DFT results

* Ir(acac)(CO)2 surface species (acac = 2,4-pentanedionate) on (111)-oriented Ir, acac: acetylacetonate: rev-vdW-DF2 shortest Ir-Ir bond length at the adsorbate/surface interface 2.57 Å, shortest adsorbate-to-substrate C–Ir bond distance 1.96 Å, maximum C-C bond length within the adsorbate 1.50 Å, largest Ir-O bond length inside the adsorbate 2.04 Å, largest C-O bond length inside the adsorbate 1.29 Å, iridium–carbon bond length in the adsorbate 2.06 Å